| Compound | Space group | Method | Negative of the RPA formation enthalpy per unit volume [kJ/cm³] |
|---|---|---|---|
| zirconium monogermanide (ZrGe) | #62 | derived from r²SCAN and from the RPA on formation and cohesion (on r²SCAN's orbitals) | 7.35 |
| FeB-type HfSi | Pnma | derived from r²SCAN and from the RPA on formation and cohesion (on r²SCAN's orbitals) | 7.03 |